Simulation summary

r2SCAN run on Sc4Ag2CuAl (#166), neutral Cu on the Al site, 32-atom cell finished: density of states within about 0.4 eV of the Fermi level = 0.765 states/eV per atom
HSE06 run on Ti3Ni (#44), Fe substitutional on Ni, 1 in 9 finished: density of states within about 0.4 eV of the Fermi level = 0.711 states/eV per atom
PBEsol run on FeCoPt2 (#8) finished: density of states within about 0.4 eV of the Fermi level = 0.981 states/eV per atom, spin polarisation near the Fermi level = -45.01 %, largest spin moment on one atom = 2.922 μB
HISS run on W5Mo7 (#12) (remark: doubtful) finished: density of states within about 0.4 eV of the Fermi level = 0.345 states/eV per atom
r2SCAN run on Sc5Si3 (#193) finished: density of states within about 0.4 eV of the Fermi level = 0.604 states/eV per atom
BEEF-vdW run on YAuBi2 (#123) finished: density of states within about 0.4 eV of the Fermi level = 0.484 states/eV per atom
r2SCAN run on GaBPSb (#8), Se substitutional on P (next to 1 B), 1 in 6 finished: density of states within about 0.4 eV of the Fermi level = 0.169 states/eV per atom
HSE06 run on YCuP (#194) finished: density of states within about 0.4 eV of the Fermi level = 0.372 states/eV per atom
OFR2 run on Sc6Al2N (Fm-3m), Ga substituting for Al, 1 in 8 finished: density of states within about 0.4 eV of the Fermi level = 0.849 states/eV per atom
vdW-DF-cx run on HfTa2AlC2 (#194) finished: density of states within about 0.4 eV of the Fermi level = 0.279 states/eV per atom
PBEsol run on ordered Mg0.2Zn0.8 (#12), neutral Mg vacancy defect, 30-atom cell finished: density of states within about 0.4 eV of the Fermi level = 0.322 states/eV per atom
r2SCAN+rVV10 run on Heusler MnFe2Si, Bi substitutional on Si, 1 in 8 (remark: doubtful: the run may have ended in a false, metastable or unconverged electronic or spin state) finished: density of states within about 0.4 eV of the Fermi level = 0.932 states/eV per atom, spin polarisation near the Fermi level = -22.78 %, net spin moment of the cell = 47.6 μB, largest spin moment on one atom = 2.662 μB
HISS run on MgRhCo2C (#123) (remark: doubtful: the run may have ended in a false, metastable or unconverged electronic or spin state) finished: density of states within about 0.4 eV of the Fermi level = 0.232 states/eV per atom, spin polarisation near the Fermi level = 2.35 %, largest spin moment on one atom = 1.833 μB
r2SCAN run on Ni5PdGe3 (#38) finished: density of states within about 0.4 eV of the Fermi level = 0.395 states/eV per atom, energy of mixing from Pd2Ge and Ni2Ge in the P-62m structure = 43.90 meV/atom
BEEF-vdW run on ordered InP0.5Sb0.5 (#156) finished: density of states within about 0.4 eV of the Fermi level = 0.074 states/eV per atom
optPBE-vdW run on In (#139) finished: density of states within about 0.4 eV of the Fermi level = 0.465 states/eV per atom
PBEsol run on Sr2Au4AgSn3 (#115), neutral Sr on the Sn site (5-fold site), 30-atom cell finished: density of states within about 0.4 eV of the Fermi level = 0.379 states/eV per atom
r2SCAN run on ZrNi4In (F-43m), Au substituting for Ni, 1 in 16 finished: density of states within about 0.4 eV of the Fermi level = 0.800 states/eV per atom
vdW-DF3-opt2 run on CuAgHfP2 (#8) finished: density of states within about 0.4 eV of the Fermi level = 0.147 states/eV per atom
HISS run on CsFe2SbP (#63) finished: density of states within about 0.4 eV of the Fermi level = 0.265 states/eV per atom, spin polarisation near the Fermi level = 94.26 %, largest spin moment on one atom = 2.727 μB
PBEsol run on YbCuAl2 (#12) (remark: doubtful: the average over energy may be far from the value at the Fermi level itself, and can even change the other way) finished: density of states within about 0.4 eV of the Fermi level = 2.594 states/eV per atom
r2SCAN+D3(BJ) run on TaSn3SSe7 (P3m1), Y substituting for Ta, 1 in 4 finished: density of states within about 0.4 eV of the Fermi level = 0.144 states/eV per atom
r2SCAN run on USb (Pm-3m), Bi substituting for Sb, 1 in 16 finished: density of states within about 0.4 eV of the Fermi level = 1.088 states/eV per atom, spin polarisation near the Fermi level = 77.18 %, net spin moment of the cell = 48.35 μB, largest spin moment on one atom = 2.730 μB
vdW-DF-C09 run on LaPd2O4 (#88), neutral La vacancy defect, 28-atom cell finished: density of states within about 0.4 eV of the Fermi level = 0.738 states/eV per atom
HSE06 run on ZrZn3 (#221), Sc substitutional on Zr, 1 in 8 finished: density of states within about 0.4 eV of the Fermi level = 0.535 states/eV per atom
LDA+SOC run on CoPd (#156) finished: density of states within about 0.4 eV of the Fermi level = 1.181 states/eV per atom, largest spin moment on one atom = 1.788 μB, largest orbital moment on one atom, in size = 0.106 μB [measured: CoPd (phase not stated): ordered moment = 2 μB (for Co, neutron diffraction)]
r2SCAN run on Zr2Ag (#139), Au substitutional on Ag, 1 in 9 finished: density of states within about 0.4 eV of the Fermi level = 0.653 states/eV per atom
PBEsol run on MgSc2CSb (#123), neutral Mg on the Sc site, 30-atom cell finished: density of states within about 0.4 eV of the Fermi level = 0.381 states/eV per atom
PBEsol run on Ta3W3Mo (#160) finished: density of states within about 0.4 eV of the Fermi level = 0.580 states/eV per atom
HSE06+D3(BJ) run on HfTa2Pt2S10 (P-1) finished: density of states within about 0.4 eV of the Fermi level = 0.217 states/eV per atom
HSE06 run on W8Ir8MnCo15 (#8) finished: density of states within about 0.4 eV of the Fermi level = 0.340 states/eV per atom, spin polarisation near the Fermi level = 31.57 %, largest spin moment on one atom = 3.683 μB
rVV10 run on Hf2TaS4Se2 (#164) finished: density of states within about 0.4 eV of the Fermi level = 0.286 states/eV per atom